According to PBEsol on HSE06 geometries, Fe substituting for Ga next to Sn substituting for Ga (Fe_Ga–Sn_Ga) in hexagonal GaN (charge +1, spin 5/2, about Cs symmetry, nucleus: Ga with 4 N at 1.94 to 1.95 Å, 3.19 Å from the atom with the most spin, mean of 2 alike) has a ⁶⁹Ga quadrupole coupling constant of -2.82 MHz and a Voronoi spin population of the atom of 0.014 electrons.
At the r²SCAN on HSE06 geometries level, Sr substituting for Ga (Sr_Ga) in monoclinic Ga2O3 (charge +1, spin 1, on the Ga site with 6 O at a mean 2.00 Å, about Cs symmetry, nucleus: Ga with 6 O at 1.93 to 2.08 Å, 4.11 Å from the atom with the most spin, mean of 2 alike) (remark: a lower, rearranged state exists) shows a ⁶⁹Ga quadrupole coupling constant of 18.1 MHz and a Voronoi spin population of the atom of 0.001 electrons.